Computed values

The (001) surface of Fe2CoPt (space group Cmcm) (6.1 Å film) was studied in WC, where its DOS within ~0.2 eV of EF equals 0.805 states/eV per atom, its spin polarisation near the Fermi level equals -59.61 % and its largest local spin magnetic moment μ_spin equals 3.164 Bohr magnetons.

Ga2LiRu (space group Fm-3m) was studied in r2SCAN, where its DOS within ~0.2 eV of EF equals 0.416 states/eV per atom and its mean carrier speed at the Fermi energy equals 7.174 10⁵ m/s.

Within PBE, a (111)-oriented fcc Co surface (8.0 Å thick film) is found to have a DOS within ~0.2 eV of EF of 0.743 states/eV per atom, a spin polarisation near the Fermi level of -60.12 % and a largest local spin magnetic moment μ_spin of 1.738 Bohr magnetons.

A slab model of the (001) surface of NiSi (about 11 Å thick, with cobalt in place of the outermost nickel) was studied in optB88-vdW, where its DOS within ~0.2 eV of EF equals 0.377 states/eV per atom.

Within PBEsol, a (11-20)-oriented AlCu surface (space group R-3m) (5.5 Å thick film) (remark: doubtful) is found to have a DOS within ~0.2 eV of EF of 0.437 states/eV per atom.

Within optB88-vdW, the (010) surface of Ru3Al (space group Immm) (4.3 Å film) is found to have a DOS within ~0.2 eV of EF of 1.095 states/eV per atom.

A slab model of the (111) surface of Rh (about 11 Å thick, with copper in place of the outermost rhodium) was studied in PBEsol, where its DOS within ~0.2 eV of EF equals 1.129 states/eV per atom.

a (100)-oriented SiTi surface (space group Cmmm) (9.0 Å thick film) was studied in WC, where its DOS within ~0.2 eV of EF equals 0.771 states/eV per atom.